Simulation summary

compound	space group	experiment	theory	remark	formation energy from the elements [eV per atom]
AlSb2AsTe5	P3m1	-	SevenNet-0 (machine-learned potential)	doubtful: it includes the strain energy of another functional's geometry	-0.1
elpasolite Rb2KVF6	-	-	RPBE	doubtful: it includes the strain energy of another functional's geometry	-2.8
GaB2Al3As6	P31m	-	DFT (LDA)	doubtful: it includes the strain energy of another functional's geometry	-0.2
Li4BaPrCr8	Ima2	-	DFT-PBE	-	0.7
MoSTe	P-3m1	-	PBE+D3(BJ)	-	-0.6
BaSrW2O6	Fm-3m	-	DFT (LDA)	doubtful: it includes the strain energy of another functional's geometry	-2.8
TiZrO4	P2_1/m	TiZrO4 (Pbcn): formation enthalpy = -3.4964 eV/atom (298 K)	DFT (LDA)	-	-3.6
In3GaSe3S	P3m1	-	r2SCAN+rVV10	doubtful: it includes the strain energy of another functional's geometry	-0.7
InAl5As6	P31m	-	DFT-PBE	-	-0.4
Ni3Cu2SnO8	P6_3mc	-	PBE+U	-	-1.2
CuMnSe2	R-3m	-	DFT-PBE	-	-0.3
EuOs4Bi12	Im-3	-	PBE+U	-	0.2
Cr2Br5	C2/c	-	MACE-MPA-0 (machine-learned potential)	-	-0.8
Ag5Cl4Br	I4/mmm	-	DFT-PBEsol	-	-0.4
HfZrCrN3	P3m1	-	DFT-PBEsol	-	-1.5
Mg7S5Se2	I-4m2	-	SevenNet-l3i5+D3(BJ) (machine-learned potential)	-	-1.4